According to r2SCAN meta-GGA, an N vacancy with added H near the interface of Al2O3 on GaN(0001) (1.5 Å into the GaN from interface 1, the Ga face, (0001), of GaN against Al2O3) (remark: one site in one model; includes a wider rearrangement of the stack; its depth differs with its charge; not checked against measurements) has a binding energy (positive if bound) relative to a free H atom (charge 0 before and after) of 2.59 eV, a binding energy (positive if bound) relative to a free H atom (charge -1 before and after) of 1.89 eV and a binding energy (positive if bound) relative to a free H atom (charge -2 before and after) of 2.47 eV.
At the level of a mean-field microkinetic model on r²SCAN+rVV10//rev-vdW-DF2 (worse than guessing on published processes), thermal ALD of platinum on the (111) surface of Pt from trimethyl(cyclopentadienyl)platinum(IV) and then NH₃ (doses: 10 Pa for 2 s then 100 Pa for 10 s, with 5 s purges) (remark: this model missed its lab check; the precursor already loosens a ligand as it lands; the model has no sink for the precursor's carbon, so any that stays limits growth; self-limited growth) shows a net Pt growth per cycle (400 °C) of 2.1 atoms/nm².
At the r²SCAN+rVV10 level, the band of the Si-N stretch of NH2 bonded to Si (mixed with the motion of the slab's own bonds; one mode per cell) at the reacting site before the step N-H* + SiH2I2 → N-SiH2I* + HI on NH₂/NH-terminated β-Si₃N₄(0001) (6.0 NH₂ nm⁻², 6.0 NH nm⁻²) (1.5 nm² cell) shows a share of the named motion in the band of 79 %.
At the r²SCAN+rVV10 level, a shorted metal-ferroelectric-metal structure of Pca2_1 Hf₀.₅Zr₀.₅O₂(001) with Mo(110) as top and bottom electrodes (8 cation planes thick, ordered alloy, bcc Mo strained to fit the film, abrupt single-domain model, polarization counted from cubic fluorite, with Mo in place of all the outermost cations and 1 O added for each outermost cation at its top interface, polarized toward the top interface, planes counted from the interface that the polarization points away from) (remark: not checked against measurements) shows a density of states at the Fermi level in cation plane 1 of 0.076 per eV per cation, a density of states at the Fermi level in cation plane 2 of 0.0037 per eV per cation, a density of states at the Fermi level in cation plane 3 of 0.00020 per eV per cation, a density of states at the Fermi level in cation plane 4 of 2e-05 per eV per cation, a density of states at the Fermi level in cation plane 5 of 7.5e-05 per eV per cation and a density of states at the Fermi level in cation plane 6 of 0.0012 per eV per cation.
At the DD-r²SCAN level, the (Be_Ga + Li_Ga) complex in β-gallium oxide (C2/m, no. 12) (in its lowest form at each charge) (remark: not checked against measurements) shows a relaxation volume (charge -1, Fermi level at the valence band top) of 0.2 Å³, a relaxation volume (charge -1, Fermi level at the conduction band bottom) of -7.0 Å³, a slope of the formation energy with tensile biaxial strain in the (001) plane (charge -1, Fermi level at the valence band top) of -4 meV/% and a slope of the formation energy with tensile strain under uniaxial stress along [100] (charge -1, Fermi level at the valence band top) of 14 meV/%.
According to r²SCAN+rVV10, a 5-atom Rh cluster on bare IrO2(110) (lowest flat-lying form) (remark: the thin slab distorts) has a shortest Rh-Rh distance within the cluster of 2.46 Å, a shortest distance to a surface O atom of 2.02 Å, a net Bader charge on the cluster of 1.87 e, a net Hirshfeld spin moment on the cluster of 3.4 μB and an adhesion energy against the free cluster frozen in this shape (positive if bound) of 12.61 eV.
At the r2SCAN meta-GGA level, the 11 O atoms (those within 4 Å of the defect) at an O vacancy (charge 0; the missing O was bonded to 1 In and 2 Ga; nearest metals Ga at 1.5 Å, Ga at 1.7 Å, In at 2.7 Å, Ga at 3.3 Å and Zn at 3.6 Å) in amorphous In-Ga-Zn oxide (In:Ga:Zn = 3:2:1) (remark: not checked against measurements; a learned potential made the glass) shows a mean initial-state O 1s binding-energy shift (relative to the same atoms without the defect) of -0.08 eV.
At the HSE06 hybrid DFT level, the (Ba_Hf + v_O) complex in monoclinic hafnium oxide (in its lowest form at each charge) (remark: the supercell may bias an open shell's anisotropy; not checked against measurements) shows a slope of the formation energy with tensile biaxial strain in the (001) plane (charge -1, Fermi level at the valence band top) of -275 meV/% and a slope of the formation energy with tensile strain under uniaxial stress along [100] (charge -1, Fermi level at the valence band top) of -81 meV/%.
At the LAK on r²SCAN geometries level, an O atom (bonded to 3 Ga; 2.82 Å from the defect) at interstitial H (charge -1; as H on metal; nearest metals Ga at 1.6 Å, Ga at 2.0 Å, Ga at 2.5 Å, Ga at 3.1 Å and Zn at 3.4 Å) in amorphous Ga-Zn-O with Ga:Zn = 2:1 (remark: such values missed their lab check; a learned potential made the glass; usually not the lowest form at this charge) shows a quadrupole coupling C_Q of ¹⁷O of 3.50 MHz.
At the HSE06 hybrid DFT level, a Sb_Ga center in zincblende gallium phosphide (F4̄3m, no. 216) (in its lowest form at each charge) (remark: not checked against measurements) shows an isotropic principal value of the elastic dipole (positive if it expands the crystal) (charge 0) of 9.8 eV.
According to r²SCAN+rVV10, SiH₂I₂ adsorbed on hydroxylated wurtzite ZnO(0001) with 5.6 bridging OH per nm² (coverage 0.92 per nm², intact) (remark: the slab has an unscreened polarization field; at best metastable, as a reacted form is lower in r2SCAN+rVV10; a bond of the surface opens) has a shortest bond from adsorbate Si to surface O of 1.73 Å, a shortest hydrogen bond (O-H···I, from the surface's H to the acceptor) of 2.50 Å, a largest change in I-Si bond length on adsorption of 0.360 Å and a largest change in Si-H bond length on adsorption of 0.023 Å.
According to DD-r²SCAN, an Al_Ge center in rutile germanium dioxide (net spin 1 μB at charge 0 and 0 μB at charge -1) (remark: such values missed their lab check) has a vertical emission energy if radiative (electron capture at charge 0) of 2.58 eV and a vertical photoionization energy (hole release from charge 0) of 2.42 eV.
According to LAK on r²SCAN geometries, a Ga atom (bonded to 5 O at 1.88 to 1.98 Å) in amorphous In-Ga-Zn oxide (In:Ga:Zn = 1:4:1) (defect-free, quenched sample 4) (remark: such values missed their lab check; a learned potential made the glass; the sign means little, as η is near 1) has a quadrupole coupling C_Q of ⁷¹Ga of -14.8 MHz.
At the r²SCAN+rVV10 level, the ligand transfer F* + HCOOH → HCOO* + HF, which hands HCOO to a top Al atom (originally bonded to 2 O and 2 F) on amorphous Al₂O₃ film surface carrying 7.2 fluorine atoms per nm² (1.11 nm² cell) (remark: not checked against measurements; one patch of a glass that a learned potential made; the surface is metastable, as it has a lower form) shows an adsorption energy before reaction (negative if bound) of -1.14 eV and a reaction energy (from the separated reactants to the separated products, in the surface's lowest form found) of -0.26 eV.
At the r²SCAN+rVV10 level, the reaction P=O + HCl → P(Cl)-OH of one molecule with one P=O bond in PSG with a 1:8 P:Si atomic ratio (modeled as Si₃₂P₄O₇₄) (at one 1.45 Å bond picked as typical, with the attacked P bonded to O at 1.45, O at 1.55, O at 1.55 and O at 1.59 Å, and the double bond's O to 1 P) (remark: this method missed its lab check on reaction energies; the glass is a bond-switching model) shows a free energy of reaction (each gas at 1 bar, 25 °C) of 1.52 eV, a free energy of reaction (each gas at 1 bar, 400 °C) of 2.12 eV and a free energy of reaction (each gas at 1 bar, 900 °C) of 2.90 eV.
According to r²SCAN+rVV10, an unsupported (101) nanosheet comprising 6 cationic layers of t-Hf₀.₅Zr₀.₅O₂ (P42/nmc) (indexed on a 3.6 × 3.6 × 5.2 Å cell, Hf and Zr in alternate planes, bare, doped with 2 La for Hf and 1 O vacancy per 45 Å² cell, dopants in the second cation layer) (remark: not checked against measurements; the doped film is only metastable) has a mean change on doping in the bond vectors of cation layer 1 (counted from the face near the dopants) of 0.53 Å, a mean change on doping in the bond vectors of cation layer 2 (counted from the face near the dopants) of 0.42 Å, a mean change on doping in the bond vectors of cation layer 3 (counted from the face near the dopants) of 0.17 Å, a mean change on doping in the bond vectors of cation layer 4 (counted from the face near the dopants) of 0.08 Å, a mean change on doping in the bond vectors of cation layer 5 (counted from the face near the dopants) of 0.04 Å and a mean change on doping in the bond vectors of cation layer 6 (counted from the face near the dopants) of 0.03 Å.
According to r2SCAN meta-GGA, a v_Cd center in zincblende cadmium telluride (F4̄3m, no. 216) (in its lowest form at each charge) (remark: not checked against measurements) has a relaxation volume (charge -2, Fermi level at the valence band top) of -30.9 Å³, a relaxation volume (charge -2, Fermi level at the conduction band bottom) of -56.5 Å³, a slope of the formation energy with tensile biaxial strain in the (001) plane (charge -2, Fermi level at the valence band top) of 51 meV/% and a slope of the formation energy with tensile strain under uniaxial stress along [110] (charge -2, Fermi level at the valence band top) of 26 meV/%.
According to RPBE//rev-vdW-DF2, cyclo-CCH₂CH₂CHCCH₂CHCH adsorbed on Rh(100) (remark: the same calculation in rev-vdW-DF2 missed its lab check) has a formation energy (against CH4(g) and H2(g)) of 9.35 eV.
At the HSE06 on r²SCAN geometries level, a Zn atom (bonded to 4 O; 1.97 Å from the defect) at an O vacancy (charge 0; the missing O was bonded to 1 In and 2 Zn; nearest metals Zn at 1.9 Å, Zn at 2.0 Å, Ga at 2.7 Å, In at 2.7 Å and Zn at 3.5 Å) in amorphous In-Ga-Zn oxide (In:Ga:Zn = 1:1:2) (remark: such values missed their lab check; a learned potential made the glass) shows a quadrupole coupling C_Q of ⁶⁷Zn of 21.3 MHz.
At the HSE06 hybrid DFT level, the (Zn_Al + Zn_Al) complex in wurtzite aluminum nitride (P6₃mc, no. 186) (charge -1, spin 1/2, about Cs symmetry, nucleus: Al with 4 N at 1.87 to 1.91 Å, 4.36 Å from the atom with the most spin, mean of 2 alike) (remark: the isotropic part lacks core polarization) shows an isotropic ²⁷Al hyperfine coupling a of -4.20 MHz and an axial ²⁷Al hyperfine coupling b (A∥ = a + 2b) of 0.58 MHz.
At the PBE0-D3(BJ)/SMD//B3LYP-D4 level, the oxidation of the Ge–Si bond in GeH(SiH₃)₂-SiH₃ (a cluster model of SiGe) by aqueous H₂O₂ in the presence of HCl (3 further explicit waters, etchant at 1 mol/L, its parts already together, one-step oxidation) (remark: this method missed its lab check; the change with temperature is unreliable; ωB97M-V's barriers for Ge and SiGe are far above those from measured etch rates) shows a log10 of the Eyring rate per bond in s⁻¹ (80 °C, 1 mol/L of preassociated etchant) of -7.1.
According to rev-vdW-DF2, the band of the Si-O stretch of OH bonded to Si (the higher in wavenumber of 2 such; 2 modes per cell) at the reacting site after the step O-H* + SiMe3(NMe2) → O-SiMe2(NMe2)* + CH4 on OH-terminated amorphous SiO₂ (4.1 OH nm⁻²) (1.5 nm² cell) (remark: not checked against measurements; one small patch, and a learned potential made the glass; the product may have lower forms) has an infrared intensity (per cell, field normal to the surface) of 110 km/mol.
According to HSE06 hybrid DFT, interstitial hydrogen near the 4H-SiC(112̄0)/SiO₂ interface (1.8 Å into the amorphous SiO2 from interface 1, bonded to 1 O at charge +1, bonded to 1 O at charge -1, Fermi level at the VBM of 4H-SiC, against H2 molecules) (remark: one site in one model; its rebonding leaves an atom further out short of a bond; the defect moves or rebonds away from this site; its depth differs with its charge; not checked against measurements) has a formation energy (charge +1) of -2.73 eV.
According to r²SCAN+rVV10//rev-vdW-DF2, the reaction Zr(CH3O)* + H* → Zr* + CH3OH* on Si-terminated ZrSi2(021) (axes c < a < b) (remark: the same calculation in rev-vdW-DF2 missed its lab check; the path's real top is probably higher; only an estimate, as no saddle converged) has an activation barrier from the separately adsorbed reactants of 2.43 eV.